formula, symmetry, functional, volume [Å³/atom]
Ag₂InAsS₄, Fmm2, PET-MAD-S 1.6 (machine-learned potential), 23.6